monoclinic HfO$_2$ (No. 14), Hf-site Os, charge -1, spin 1/2, about C1 symmetry, nucleus: O with 3 Hf at 2.07 to 2.12 Å, 2.69 Å from the atom with the most spin by r2SCAN on HSE06 geometries (remark: in a test radical the isotropic part was over 25% off the all-electron value) => a$_{iso}$(¹⁷O) -36.3 MHz, uniaxial hyperfine constant b of the oxygen-17 nucleus (A∥ = a + 2b) -7.65 MHz
θ-Al$_2$O$_3$ (No. 12), complex of Al-site Mg and interstitial H, charge -1, spin 1/2, on the Al site with 6 O at a mean 1.93 Å, about C1 symmetry, nucleus: O with 3 Al at 1.79 to 1.95 Å and 1 Mg at 2.07 Å, 2.3 Å from the atom with the most spin by DD-PBE0 on HSE06 geometries (remark: this charge is never the stable one) => a$_{iso}$(¹⁷O) -30.8 MHz, uniaxial hyperfine constant b of the oxygen-17 nucleus (A∥ = a + 2b) -5.48 MHz, oxygen-17 quadrupole coupling constant (QCC) 2.37 MHz, spin-up minus spin-down electron count in the atom's Voronoi cell 0.031 electrons
m-ZrO$_2$, Zr-site Pd, charge +1, spin 1/2, about C1 symmetry, nucleus: O with 3 Zr at 2.03 to 2.18 Å, 2.99 Å from the atom with the most spin by PBEsol on HSE06 geometries (remark: a lower, rearranged state exists) => a$_{iso}$(¹⁷O) -2.25 MHz, uniaxial hyperfine constant b of the oxygen-17 nucleus (A∥ = a + 2b) -6.83 MHz, oxygen-17 quadrupole coupling constant (QCC) -1.13 MHz, spin-up minus spin-down electron count in the atom's Voronoi cell 0.043 electrons